Calculated properties

We ran DFT (r2SCAN) on an O vacancy holding one H (charge 0; as H on metal; the missing O was bonded to 2 Ga and 1 Zn; nearest metals Ga at 1.8 Å, Ga at 2.0 Å, Zn at 2.3 Å, In at 3.4 Å and In at 3.9 Å) in low-density amorphous InGaZnO4 (5.24 g/cm³) (remark: not checked against measurements; a learned potential made the glass; it may ionize in a larger cell; this form is never the stable one in HSE06) and found that its standard deviation of the whole ESR pattern from In, Ga and H hyperfine splittings is 160.1 mT, its standard deviation of the whole ESR pattern from In, Ga and H hyperfine splittings (without the nucleus that adds most) is 22.5 mT and its participation ratio of the spin (as a share of a cell of about 170 atoms) is 0.025.